* KNaRhH5 (Cm): DD-r2SCANH with spin-orbit coupling excess of the least direct gap over the band gap by DD-r2SCANH 0.09 eV
* B1 KI: DD-r2SCANH with spin-orbit coupling excess of the least direct gap over the band gap by DD-r2SCANH 0.00 eV
* Ge₂MoSe₂F₄ (P6̄m2, #187): rev-vdW-DF2 net moment 0.0 μB per atom
* B₄P₄N₄Se₃ (P3, #143): r2SCAN net moment 0.0 μB per atom
* In₂CaAs₂ (P6₃/mmc, #194): r2SCAN+rVV10, averaged at 300 K mean hole mass 0.134 mₑ
* TiUB₄ (P6/mmm, #191): r2SCAN (remark: the magnetic order is undecided) net moment 0.2 μB per atom
* ZnICl (P3₁, #144): r2SCAN+rVV10 largest coupling of a longitudinal thickness vibration 0.6 %, largest longitudinal piezoelectric stress coefficient 0.09 C/m²
* Pt₂ZrSc (P3̄m1, #164): PBEsol net moment 0.0 μB per atom
* MgMo₂CH₄ (R3̄m, #166): r2SCAN energy of formation 0.0 eV per atom
* Li₂SiP₂ (I4̄2d, #122): r2SCAN+rVV10 net moment 0.0 μB per atom
* PbI₂ (Pnnm, #58): r2SCAN+rVV10 theoretical least direct gap 2.59 eV [lab value: PbI2 (hexagonal, P-3m1): band gap 2.32 eV (298 K)]
* BePdLi (P4/nmm, #129): PBEsol volume 13 Å³ per atom